Computed values

HSE06 run on AcGaF₆ [R3̄m], (112̄0) slab, 10.7 Å thick film finished: theoretical energy gap = 8.37 eV
GW (G0W0@HSE06) run on Tl₂AlGaSe₄ [I4̄2m] finished: theoretical energy gap = 1.24 eV
GGA-PBEsol run on Ba2CaO3 [Immm] finished: theoretical energy gap = 1.94 eV
HSE06 run on LaWB₄ [Cmmm] finished: theoretical energy gap = 0.00 eV
HSE06 run on Cs4Bi2O5 [Cm] finished: theoretical energy gap = 3.89 eV
GGA-PBEsol run on Ca₄Cu₂SO₅ [C2/m] finished: theoretical energy gap = 0.00 eV
HSE06 run on HfPd₂Sn, (110) slab, t ≈ 9 Å, outermost Hf atoms replaced with Zr finished: theoretical energy gap = 0.00 eV
HSE06 run on Sr2LaTe3 [P-3m1], (10-10) surface, 11.9 Å film finished: theoretical energy gap = 0.00 eV